Formula & Space group & System & Method & Result \\
\hline
Al3ScN4 & Pm-3m & neutral nitrogen vacancy (V_N) (next to 6 Al), pure-element reservoirs, 32-atom supercell & SevenNet-l3i5 (machine-learned potential) & formation enthalpy 4.87 eV \\
SnBaS2 & - & (010) slab, roughly 12 Å in thickness, outermost Ba sites occupied by Sr & DFT (PBEsol) & VBM depth below vacuum 4.07 eV \\